Simulation summary

crystal & space group & theory & shear modulus (Hill average) [GPa] & Young's modulus (Hill average) [GPa] & Poisson's ratio (Hill average) & longitudinal speed of sound in a polycrystal [km/s] & transverse speed of sound in a polycrystal [km/s] \\
\hline
Cs2PtF2Br2 & Pmm2, orthorhombic & DFT (PBEsol) & 6.82 & 17.38 & 0.275 & 2.078 & 1.159 \\